formula & space group & expt. & theory & result \\
\hline
monoclinic iron(III) niobate & P2/c & - & r²SCAN+rVV10 & enthalpy of formation -2.39 eV per atom \\
KBBF & R-3c & KBe2(BO3)F2 (R32): density 2.4 g/cm³ (single crystal) & r²SCAN+rVV10 & calculated density 2.54 g/cc; energy relative to competing phases -22 meV per atom; atomisation energy per atom 5.89 eV per atom \\
LiS2Y & R-3m & - & r²SCAN & shear modulus of elasticity 30.9 GPa; Young's modulus E 77 GPa \\
GeTe2Ti6 & P-62m & - & PBEsol & atomic volume 17.4 Å³ per atom \\